Q: What does PET-OMat-S (machine-learned potential) give for Hf$_{5}$Se$_{4}$ (I4/m, tetragonal)?
A: The V/N is 21 Å^3/atom.

Q: What does HSE06 give for K₂ZnCl₂Br₂ (I4/mmm, #139) (remark: doubtful: it includes the strain energy of another functional's geometry)?
A: The formation energy is -1.6 eV per atom.

As measured, Ag2CdSnSe4 (orthorhombic, Cmc21) has a formation enthalpy of -300.8 kJ/mol, or -0.3897 eV/atom (298 K, EMF).
Q: What does PBEsol give for Ag2CdSnSe4 (Ama2) (remark: doubtful: it relaxed to a cell whose proportions differ from the given one's by over 8%)?
A: The formation energy is -0.2 eV per atom.

Task: estimate the r2SCAN result for Th$_{2}$NAsO (Cm, monoclinic).
Answer: m$_{h}$* (harmonic average over directions) 0.809 m_0 and configurational energy (P3m1 ordering taken as zero) 0.909 meV per atom

Q: What does PET-OMat-S (machine-learned potential) give for CsPCl6 (F-43m)?
A: The frequency of the lowest Γ-point optical mode (negative values denote imaginary frequencies) is 36.86 1/cm.

Task: estimate the r2SCAN result for Mn4Co2GaSi (P-4m2).
Answer: DOS within ~0.2 eV of E$_{F}$ 0.834 states/eV per atom, spin polarization near the Fermi level -12.45 % and maximum local spin moment 2.738 Bohr magnetons

Task: estimate the r2SCAN result for MoBaSe$_{3}$ (P6$_{3}$/mmc, hexagonal) (at 2 GPa).
Answer: DOS within ~0.2 eV of E$_{F}$ 0.386 states/eV per atom, spin polarization near the Fermi level 65.58 % and maximum local spin moment 1.367 Bohr magnetons

Q: What does M06-SX give for Au$_{3}$Pt$_{5}$ (R-3m, rhombohedral)?
A: The calculated band gap is 0.0 eV.

Q: What does PBEsol give for RhCrMo$_{2}$N (P4/mmm, tetragonal)?
A: The V/N is 12 Å^3/atom.

Task: estimate the r2SCAN result for NaLi2Ba3SbBi2 (Ima2) (remark: doubtful: it includes the strain energy of another functional's geometry).
Answer: configurational energy (Amm2 ordering taken as zero) 2.608 meV per atom

Q: What does r2SCAN give for Hf4C3O (R-3m)?
A: The formation energy is -1.5 eV per atom.

Q: What does PET-OMAD-S+D3(BJ) (machine-learned potential) give for AsNS$_{2}$Cl$_{6}$ (Immm, orthorhombic)?
A: The V/N is 22 Å^3/atom.